DFT results

With GGA-PBEsol, we obtain for B2 Cr1 Mo1 in Amm2 a density of electronic states g(E) within roughly 0.2 eV on either side of the Fermi level of 0.582 states/eV per atom and a Fermi-surface average of v_F of 4.100 10⁵ m/s. Calculations on CdHfSb in P4/nmm with r²SCAN yield a density of electronic states g(E) within roughly 0.2 eV on either side of the Fermi level of 0.401 states/eV per atom. With WC, we obtain for Au1 Zn2 Zr3 in P4/mmm a density of electronic states g(E) within roughly 0.2 eV on either side of the Fermi level of 0.721 states/eV per atom. With BEEF-vdW, we obtain for Co1 Fe1 Nb1 Si1 in F-43m a density of electronic states g(E) within roughly 0.2 eV on either side of the Fermi level of 0.293 states/eV per atom, a Fermi-surface average of v_F of 2.457 10⁵ m/s, a DOS spin polarization near E_F of 90.74 % and a maximum atom-resolved spin moment of 1.127 Bohr magnetons.